Computed values

r2SCAN+rVV10 gives Sc2TeSe2 (space group Fddd) a cell volume per atom of 25.9 Å³ per atom. r²SCAN gives the (100) surface of Cs2TeO4 (space group Pnma) a surface energy per unit area of 0.24 J/m². r²SCAN predicts that trigonal K2Ag3Pb2O6 (space group P-31m) has a mass density of 6.89 g/cm^3, an E_hull (compound itself excluded from the hull) of 43 meV per atom, a cohesive energy of 3.43 eV/atom and a total density of states (TDOS) at EF of 0.12 per eV per atom. r²SCAN gives CaPt6Ga4 (space group P-6m2) a formation enthalpy of -0.81 eV/atom. r²SCAN predicts that the (111) surface of C15 LaOs2 has a surface energy per unit area of 1.33 J/m². HSE predicts that cubic Y2MnSe4 (space group Fd-3m) has a formation enthalpy of -1.83 eV/atom. HSE gives FeAsO3 (space group Pnma) a theoretical E_gap of 1.76 eV. r²SCAN predicts that cubic Zr3V3C (space group Fd-3m) has a K0 of 109 GPa. HSE gives triclinic BaSrSi4O4N4 (space group P1) a cell volume per atom of 13.4 Å³ per atom. r²SCAN gives orthorhombic SrLu2Te4 (space group Pnma) a mass density of 6.75 g/cm^3, an E_hull (compound itself excluded from the hull) of -2 meV per atom and a cohesive energy of 4.49 eV/atom. HSE06, with r2SCAN's spin-orbit correction gives orthorhombic Ba3InAs3 (space group Pnma) a theoretical cell absorber Eg of 0.98 eV. r²SCAN gives the (021) surface of orthorhombic Mn3Ir5 (space group Cmmm) a surface energy per unit area of 2.65 J/m².